amorphous Ga₂O₃ (a-Ga₂O₃), Ga atom (bonded to 4 O; 2.72 Å from the defect) at an O vacancy holding two H (charge +2; as one H on metal and a hydroxyl; the missing O was bonded to 3 Ga; nearest metals Ga at 1.9 Å, Ga at 2.3 Å, Ga at 2.5 Å, Ga at 2.7 Å and Ga at 2.9 Å); r2SCAN meta-GGA (remark: not checked against measurements; a learned potential made the glass; without the cell's charged background, about 0.2 eV higher per unit of positive charge; with the core hole its sign may differ); initial-state Ga 1s core-level binding energy shift relative to the Ga average in the defect-free film: 0.35 eV; initial-state Ga 1s core-level shift (CLS) from the same atom's binding energy in the pristine structure: 0.13 eV
a-GaZnO (Ga:Zn = 2:1), Ga atom (bonded to 4 O and 1 H; to 4 O without the defect; 1.62 Å from the defect) at an O vacancy holding one H (charge +1; as H on metal; the missing O was bonded to 2 Ga and 1 Zn; nearest metals Ga at 1.6 Å, Zn at 1.9 Å, Ga at 2.1 Å, Zn at 3.4 Å and Zn at 3.7 Å); r2SCAN meta-GGA (remark: not checked against measurements; a learned potential made the glass; without the cell's charged background, about 0.2 eV higher per unit of positive charge; with the core hole its sign may differ); initial-state Ga 1s core-level binding energy shift relative to the Ga average in the defect-free film: -0.18 eV; initial-state Ga 1s core-level shift (CLS) from the same atom's binding energy in the pristine structure: 0.11 eV